Calculated properties

GGA-PBEsol predicts that a 2D sheet of BiSbTe3 (uniaxial ε = +1% along the shortest lattice translation) has an electron affinity (EA) of 4.43 eV.

HSE06 gives a 2D sheet of ScGeBiTe4 (biaxially strained in plane by +3%) (remark: doubtful) an electron affinity (EA) of 5.20 eV.

r²SCAN predicts that a 2D sheet of VOCl has an electron affinity (EA) of 5.55 eV.

GGA-PBEsol gives a 2D sheet of ordered PtS0.5Se1.5 (remark: doubtful) an electron affinity (EA) of 4.59 eV.

r²SCAN gives a 2D sheet of SnPbSe2 (tin lead selenide) (with the lattice vectors of SnHgSe2) (remark: doubtful) an electron affinity (EA) of 4.98 eV.

HSE06 gives a 2D sheet of GaB3N2P2 (uniaxial strain of +2% in the sheet plane, transverse to the shortest primitive vector, no Poisson relaxation) (remark: doubtful) an electron affinity (EA) of 3.20 eV.

HSE06 predicts that a 2D sheet of UNI (remark: doubtful) has an electron affinity (EA) of 3.53 eV.

N12-SX predicts that a 2D sheet of PbFI has an electron affinity (EA) of 3.75 eV.